formula & system & method & remark & binding energy (positive if bound) relative to 2 separate atoms of interstitial H 5.0 Å into the amorphous InGaZnO4 (Fermi level at the VBM of amorphous InGaZnO4) [eV] \\
\hline
an O vacancy with added 2 H near the interface of amorphous SiO2 on amorphous InGaZnO4 (model 2) & 3.2 Å into the amorphous InGaZnO4 from interface 1 & r²SCAN & one site in one model; a nearby site is lower; a lower state of another sort isn't counted; a lower structure may be missing; the passivant doesn't stay bonded at the defect; the defect moves or rebonds away from this site; an unsure charge correction; its depth differs with its charge; not checked against measurements & 1.32 \\